First-principles data

## Pb2SeTe (Fd-3m, no. 227)
r2SCAN+SOC results
remark: doubtful: it includes the strain energy of another functional's geometry
configurational energy (Imma ordering taken as zero): -13.83 meV/atom